{"formula": "Ca2Zr3O8", "sg": "C2/m, No. 12", "xc": "HSE06", "calculated smallest valence-to-conduction band separation at the same k-point [eV]": 5.51}
{"formula": "rocksalt CdS", "experiment": "CdS (β): band gap 2.5 eV (single crystal)", "xc": "DD-r²SCANH with spin-orbit coupling", "calculated bandgap energy [eV]": 1.50}
{"formula": "Ti34N41", "sg": "Amm2", "xc": "r²SCAN", "density [g/cc]": 4.51, "energy above the lowest-energy combination of other phases [meV atom⁻¹]": 74, "cohesive energy (E_coh) [eV per atom]": 6.47, "DOS at the Fermi level [per eV per atom]": 0.27}
{"formula": "Sr2Zn2SnSi", "sg": "Pmmn, No. 59", "xc": "r²SCAN", "net spin moment [μ_B/atom]": 0.00}
{"formula": "PaV2Si2C", "sg": "P4/mmm, No. 123", "xc": "r²SCAN", "net spin moment [μ_B/atom]": 0.00}
{"formula": "K2Zr3Pd9P7", "sg": "P-6", "xc": "r²SCAN+rVV10", "atomic volume [Å³ per atom]": 16.4}
{"formula": "KC8", "sg": "Fddd", "xc": "r²SCAN", "density [g/cc]": 1.99, "energy above the lowest-energy combination of other phases [meV atom⁻¹]": -19, "cohesive energy (E_coh) [eV per atom]": 6.91, "DOS at the Fermi level [per eV per atom]": 0.20}
{"formula": "Cs2KYH6", "sg": "R-3m, No. 166", "xc": "HSE06", "calculated smallest valence-to-conduction band separation at the same k-point [eV]": 4.06, "calculated band gap with SOC [eV]": 4.05}
{"formula": "Co8Al12Ge3Si", "sg": "R-3m, No. 166", "xc": "r²SCAN", "atomic volume [Å³ per atom]": 12.9}
{"formula": "CsC2As", "sg": "Cmcm, No. 63", "case": "dilute O impurity", "xc": "r²SCAN", "solution energy of O on the C site [eV]": 3.33, "enthalpy of solution of O substituting for C at the solubility limit [eV]": 6.67, "O_C defect relaxation volume ΔV_rel [Å3]": -1.5}
{"formula": "MgS2O7", "sg": "Pa-3, No. 205", "xc": "DD-RSH-CAM", "calculated excess of the smallest direct bandgap over the fundamental bandgap at the DD-RSH-CAM level [eV]": 0.01}
{"formula": "Ra(NO3)2", "sg": "P21/m", "xc": "r²SCAN+rVV10", "E_f [eV per atom]": -1.18}
{"formula": "LiBaAgTe2", "sg": "I-4m2, No. 119", "xc": "r²SCAN+rVV10", "net spin moment [μ_B/atom]": 0.00}
{"formula": "KTaAs2", "sg": "P-4m2, No. 115", "xc": "r²SCAN+rVV10", "atomic volume [Å³ per atom]": 31.9}
{"formula": "BaAg3ZnTa3O12", "sg": "R-3, No. 148", "xc": "r²SCAN", "net spin moment [μ_B/atom]": 0.10}
{"formula": "Sr16UTa6TcO24N8", "sg": "P1, No. 1", "xc": "r²SCAN", "atomic volume [Å³ per atom]": 14.9}